DFT results

formula & symmetry & theory & result \\
\hline
AlNbC$_{2}$ & P3m1 & DFT (PBEsol) & cell volume per atom 12 Å^3/atom \\
Na$_{4}$HgAs$_{2}$ & R-3m & WC & reciprocal of the direction-averaged inverse hole effective mass 0.590 mₑ; modulus of rigidity (Hill average) 11.29 GPa; Young's modulus (Voigt–Reuss–Hill average) 29.04 GPa; C$_{11}$ 43.76 GPa; C$_{12}$ 10.14 GPa \\